Q: What does G0W0@ωB97X-D3(BJ)//ωB97X-D3(BJ) give for gaseous Al(MeCp) (name: (methylcyclopentadienyl)aluminium) (remark: not checked against measurements)?
A: The IE of occupied level 14, numbered from the top with degenerate levels merged is 22.6 eV, the IE of occupied level 15, numbered from the top with degenerate levels merged is 24.1 eV and the IE of occupied level 16, numbered from the top with degenerate levels merged is 27.3 eV.

Q: What does G0W0@ωB97X-D3(BJ)//ωB97X-D3(BJ) give for gaseous Te(NH2)(NEt2) (name: amido(diethylamido)tellurium) (remark: not checked against measurements)?
A: The IE of occupied level 14, numbered from the top with degenerate levels merged is 18.1 eV, the IE of occupied level 15, numbered from the top with degenerate levels merged is 20.3 eV, the IE of occupied level 16, numbered from the top with degenerate levels merged is 20.5 eV, the IE of occupied level 17, numbered from the top with degenerate levels merged is 23.0 eV, the IE of occupied level 18, numbered from the top with degenerate levels merged is 24.4 eV and the IE of occupied level 19, numbered from the top with degenerate levels merged is 26.4 eV.

Task: estimate the G0W0@ωB97X-D3(BJ)//ωB97X-D3(BJ) result for gaseous GaCl2(NC4H8) (name: dichloro(pyrrolidino)gallium) (remark: not checked against measurements).
Answer: IE of occupied level 14, numbered from the top with degenerate levels merged 16.6 eV, IE of occupied level 15, numbered from the top with degenerate levels merged 17.3 eV, IE of occupied level 16, numbered from the top with degenerate levels merged 19.5 eV, IE of occupied level 17, numbered from the top with degenerate levels merged 19.6 eV, IE of occupied level 18, numbered from the top with degenerate levels merged 23.5 eV and IE of occupied level 19, numbered from the top with degenerate levels merged 24.0 eV

Task: estimate the G0W0@ωB97X-D3(BJ)//ωB97X-D3(BJ) result for gaseous SH(NEt2) (name: (diethylamido)hydridosulfur) (remark: not checked against measurements).
Answer: IE of occupied level 14, numbered from the top with degenerate levels merged 20.4 eV, IE of occupied level 15, numbered from the top with degenerate levels merged 22.2 eV, IE of occupied level 16, numbered from the top with degenerate levels merged 23.6 eV, IE of occupied level 17, numbered from the top with degenerate levels merged 24.6 eV and IE of occupied level 18, numbered from the top with degenerate levels merged 28.7 eV

Q: What does G0W0@ωB97X-D3(BJ)//ωB97X-D3(BJ) give for gaseous InMe2(dmp) (name: (3-dimethylaminopropyl)dimethylindium (DADI)) (remark: not checked against measurements)?
A: The IE of occupied level 14, numbered from the top with degenerate levels merged is 18.8 eV, the IE of occupied level 15, numbered from the top with degenerate levels merged is 20.4 eV, the IE of occupied level 16, numbered from the top with degenerate levels merged is 20.7 eV, the IE of occupied level 17, numbered from the top with degenerate levels merged is 20.9 eV, the IE of occupied level 18, numbered from the top with degenerate levels merged is 22.0 eV and the IE of occupied level 19, numbered from the top with degenerate levels merged is 22.5 eV.

Task: estimate the G0W0@ωB97X-D3(BJ)//ωB97X-D3(BJ) result for gaseous Sb(SiMe3)Cl2 (name: dichloro(trimethylsilyl)antimony) (remark: not checked against measurements).
Answer: IE of occupied level 14, numbered from the top with degenerate levels merged 22.4 eV, IE of occupied level 15, numbered from the top with degenerate levels merged 23.3 eV, IE of occupied level 16, numbered from the top with degenerate levels merged 24.3 eV and IE of occupied level 17, numbered from the top with degenerate levels merged 24.9 eV

Q: What does G0W0@ωB97X-D3(BJ)//ωB97X-D3(BJ) give for gaseous GaMe2(acac) (name: (acetylacetonato)dimethylgallium) (remark: not checked against measurements)?
A: The IE of occupied level 14, numbered from the top with degenerate levels merged is 15.2 eV, the IE of occupied level 15, numbered from the top with degenerate levels merged is 15.5 eV, the IE of occupied level 16, numbered from the top with degenerate levels merged is 16.5 eV, the IE of occupied level 17, numbered from the top with degenerate levels merged is 16.7 eV, the IE of occupied level 18, numbered from the top with degenerate levels merged is 18.3 eV and the IE of occupied level 19, numbered from the top with degenerate levels merged is 19.5 eV.

Task: estimate the G0W0@ωB97X-D3(BJ)//ωB97X-D3(BJ) result for gaseous SnMe3(OAc) (name: (acetato)trimethyltin) (remark: not checked against measurements).
Answer: IE of occupied level 14, numbered from the top with degenerate levels merged 22.1 eV, IE of occupied level 15, numbered from the top with degenerate levels merged 22.6 eV, IE of occupied level 16, numbered from the top with degenerate levels merged 23.9 eV, IE of occupied level 17, numbered from the top with degenerate levels merged 29.9 eV and IE of occupied level 18, numbered from the top with degenerate levels merged 32.7 eV